DFT results

tetragonal MgAg6Sn (P4/mmm) / DFT (PBEsol) / V/N: 17.5 Å³ per atom
orthorhombic LaYTe3 (Pnma) / hybrid DFT (HSE06) / calculated band gap: 0.68 eV
Ba2ScSbO6 (Fm-3m) / r2SCAN+U / compression modulus: 154 GPa
orthorhombic InGa2N3 (Cmc21) / a fit to the RPA's screening (on r2SCAN's bands) / screening wave vector: 1.38 Å⁻¹
orthorhombic MgZn2N2 (Ibca), (0 1 0) surface / DFT (r2SCAN) / specific surface energy: 1.52 J m-2
orthorhombic NaGe2N3 (Cmc21), temperature: 300, mass of: Na, mass: 92.0 / Boltzmann equation in r2SCAN, with Na's mass set to 92 / wave-like tunneling fraction of the lattice thermal conductivity at 300 K from the Boltzmann transport equation in r2SCAN with the mass of one element altered: 1.31 % / relative weight of four-phonon processes in the scattering of heat-conducting phonons at 300 K after changing the mass of one atomic species (r2SCAN Boltzmann transport): 7.6 % / Λ50 at 300 K (phonon BTE, r2SCAN, mass of one element changed): 308.7 nm / κL along a at 300 K (BTE, r2SCAN, one element's mass modified): 15.39 W m⁻¹ K⁻¹ / κl,b (300 K, BTE, r2SCAN, mass substitution on one element): 17.02 W m⁻¹ K⁻¹ / c-axis lattice thermal conductivity at 300 K from the Boltzmann transport equation in r2SCAN with the atomic mass of one element altered: 18.37 W m⁻¹ K⁻¹
tetragonal Nb4CuSi (P4/mcc) / DFT (r2SCAN) / net magnetization: 0.00 μ_B/atom
orthorhombic NiRu3Ga4 (Pmmm) / r2SCAN+rVV10 / calculated band gap: 0.00 eV
Rh2In5 (C2/m), (11-3) surface / r2SCAN+rVV10 / work function Φ: 4.25 eV
Ta3Re (Fm-3m) / Ziman's formula (on r2SCAN's electron-phonon coupling, with PBEsol's spin-orbit correction) / temperature coefficient of the phonon-limited resistivity at 300 K (r2SCAN, with any spin-orbit correction): 0.360 % per K
orthorhombic Cu2GeTe3 (Imm2) / r2SCAN+rVV10 / heat of formation: -0.10 eV/atom; vs measured: Cu2GeTe3 (phase not stated): formation enthalpy = -92 kJ/mol (298 K, EMF)
tetragonal HfSiAs (P4/nmm) / r2SCAN+rVV10 / net magnetization: 0.00 μ_B/atom
chalcopyrite CuAlTe2 / DFT (r2SCAN) / r2SCAN phonon thermal conductivity in the a direction at 300 K from Boltzmann transport theory: 9.80 W m⁻¹ K⁻¹ / b-axis lattice thermal conductivity at 300 K from the Boltzmann transport equation with r2SCAN: 9.80 W m⁻¹ K⁻¹ / lattice thermal conductivity κL in the c direction at 300 K from the phonon BTE with the r2SCAN functional: 9.70 W m⁻¹ K⁻¹ / thermal-conductivity-weighted median phonon mean free path at 300 K from r2SCAN BTE calculations: 149.8 nm / average lattice thermal conductivity κL at 300 K without isotope scattering (Boltzmann transport equation, r2SCAN): 10.00 W m⁻¹ K⁻¹ / 4-phonon to total scattering rate ratio for heat-carrying modes (phonon BTE, r2SCAN, 300 K): 16.0 %; vs measured: thermal conductivity = 0.032 W/(cm K) (chalcopyrite), thermal conductivity = 0.0325 W/(cm K) (chalcopyrite)
monoclinic YSc3O6 (P21/m) / r2SCAN+rVV10 / shear modulus G: 94 GPa / E: 242 GPa
cubic Ti3WC4 (Pm-3m) / DFT (r2SCAN) / calculated band gap: 0.00 eV
tetragonal BaLaFeO4 (I4mm) / hybrid DFT (HSE06) / calculated direct gap Eg^dir: 3.47 eV / ρ: 6.46 g/cm^3 / energy relative to competing phases: 47 meV atom⁻¹
orthorhombic CuNi3O4 (Cmmm) / r2SCAN+U / shear modulus G: 92 GPa / E: 240 GPa
monoclinic SbAs3Te6 (P21/m), (1 0 -2) surface / r2SCAN+D4 / specific surface energy: 0.16 J m-2
defect chalcopyrite HgGa2Se4 (I-4) / a thermal average over PBEsol's bands (fitted to HSE06's) / m*_cond (electrons, HSE06 bands): 0.159 m₀
orthorhombic CaZn2O3 (Cmc21), (1 1 0) surface / DFT (r2SCAN) / specific surface energy: 1.01 J m-2
rhombohedral MgSiF6 (R-3) / r2SCAN, at 300 K with vibrations / mean atomic volume at T = 300 K (r²SCAN, lattice vibrations included): 11.56 Å³ per atom
tetragonal Ni5BeB2 (I4/mcm) / phonons alone in r2SCAN, at 300 K / electron λ_mfp (300 K, r2SCAN, any SOC correction applied): 5.7 nm / phonon contribution to the electrical resistivity at 300 K at the r2SCAN level, with any spin-orbit coupling (SOC) correction included: 25.97 μΩ·cm
Nowotny–Juza LiMgAs / DFT (r2SCAN) / V/N: 19.5 Å³ per atom
TiTaMo (I4mm) / DFT (r2SCAN) / net magnetization: 0.00 μ_B/atom
tetragonal Ti4O5 (I4/m) / r2SCAN+U / compression modulus: 180 GPa
mullite-type PrMn2O5 / r2SCAN+U (remark: without scattering by spins) / κL along a at 300 K (BTE, r2SCAN+U): 10.71 W m⁻¹ K⁻¹ / κ_lat,b (300 K, BTE, r²SCAN+U): 13.56 W m⁻¹ K⁻¹ / phonon thermal conductivity in the c direction at 300 K from the BTE with r2SCAN+U force constants: 15.78 W m⁻¹ K⁻¹ / r2SCAN+U Boltzmann-transport lattice thermal conductivity κl along the highest-κ direction at 300 K: 15.78 W m⁻¹ K⁻¹ / κl,avg (300 K, isotopically pure, BTE, r²SCAN+U): 13.41 W m⁻¹ K⁻¹
triclinic AlW3O8 (P-1) / r2SCAN+U / ρ: 9.15 g/cm^3 / energy relative to competing phases: 55 meV atom⁻¹
trigonal Fe2Co3Ge (P-3m1), j: 0.3, double counting: fixed, bands: r2scan, kelvin: 600 / r2SCAN+DMFT at 600 K with J = 0.3 eV and a fixed double counting / resistivity change with the assumed scattering rate scaled by 0.1: 18 % / electronic thermal conductivity κe in the paramagnetic state at 600 K from DMFT: 17.9 W m⁻¹ K⁻¹
stannite-type CuZn2GaSe4 / a photodiode's simulation (drift-diffusion, with HSE06's gap and carriers and r2SCAN's spectrum) (remark: for evenly absorbed light, since the calculation absorbs none) / PD bandwidth: 5.63 GHz / photocurrent density at saturation: 909.0 A/cm²
Nd2Ni2Cl (P63/mmc) / DFT (r2SCAN) / heat of formation: -0.96 eV/atom
cubic BaS (Pm-3m) / PBE0 / high-frequency dielectric constant: 5.32 / minimum optical phonon frequency at q = 0: 111 cm⁻¹ / maximum zone-center phonon frequency with LO-TO splitting: 252 cm⁻¹; vs measured: BaS (rock-salt, Fm-3m): electronic permittivity = 4.5
kravtsovite (PdAg2S) / DFT (r2SCAN) / intermediate principal plasma energy normalized to the largest: 0.55 / fraction of incident solar radiation absorbed by a flat surface: 57 % / visible light transmission (VLT) at 10 nm film thickness: 36 % / plasmonic FOM (−Re ε/Im ε) at 633 nm: 0.00 / reflectance (633 nm): 38 % / reflectance difference between polarizations at 633 nm: 13 points